Task: estimate the r²SCAN result for KMnO4Tl (P-3m1, No. 164).
Answer: largest local moment 0.81 μ_B, μ0M 0.10 T, Fermi-level spin polarization magnitude 100 % and energy of the lowest non-ferromagnetic order relative to the ferromagnetic state 4 meV per magnetic atom

Task: estimate the r2SCAN+rVV10 result for Mn2NiO6Sb (P1, No. 1).
Answer: average volume per atom 10.7 Å³ per atom